formula, functional, remark, result
"SnS:K ([K] = 10^19.25 cm⁻³, growth temperature 250 °C, anion share 1)", our DFT code (r2SCAN), an upper limit, common logarithm of the compensating charge per cubic centimetre 12
"4H-SiC sample with 10^18.3 aluminum impurity atoms per cubic centimeter, grown at an anion share of 1 and a temperature of 1350 °C", our DFT code (r2SCAN), an upper limit, common logarithm of the compensating charge per cubic centimetre 12
Ga-doped Ge (10^19.75 cm⁻³) grown at 900 °C, "HSE (25% exact exchange in Si, 33% in Ge) defect energies in mass action", an upper limit, common logarithm of the compensating charge per cubic centimetre 12
"WS2, doped with 10^18 cm⁻³ Nb, grown at 675 °C with anion share 0.1", our DFT code (r2SCAN), an upper limit, common logarithm of the compensating charge per cubic centimetre 12
"Cu2O doped to 10^16 cm⁻³ with nitrogen, grown at 1100 °C in 10^0 bar of hydrogen with the anion chemical potential a fraction 0.55 of the way from the anion-poor to the anion-rich limit, and subsequently annealed at 600 °C", VASP (PBEsol with hybrid band edges), "hydrogen from H2 or its compound with the anion, whichever gives it the lower chemical potential", common logarithm of the compensating charge per cubic centimetre 19.68; decimal logarithm of the solubility in atoms per cubic centimetre 15.88; dopant supersaturation 0.0319 eV
"MoSe2:Nb ([Nb] = 10^20.67 cm⁻³, growth temperature 1100 °C, anion share 0.7)", our DFT code (r2SCAN), an upper limit, common logarithm of the compensating charge per cubic centimetre 12